Simulation summary

Task: estimate the r2SCAN + SOC result for MnPt$_4$CuGa$_2$ (P4/mmm, #123).
Answer: orbital moment of Mn for c-axis magnetisation 0.024 μ_B and local orbital moment on Mn for spin quantisation along the a axis 0.034 μ_B

Q: What does r²SCAN give for the 197Au Mössbauer spectrum of Ti$_4$AuZn$_3$ (Pmma, #51)?
A: The nuclear quadrupole splitting of Au is -1.78 mm/s, the principal EFG component V$_{zz}$ at the Au site is -16.3 ×10²¹ V/m² and the EFG asymmetry parameter η at the Au site is 0.40.

Task: estimate the r2SCAN+rVV10 with HSE06 band edges result for Sn (100) on LaScO$_3$ (010).
Answer: electron barrier height 2.29 eV

Q: What does HSE06 + SOC give for BaYAgTe$_3$ (Cmcm, #63)?
A: The intrinsic b-axis thermopower at 600 K is 11 μV/K.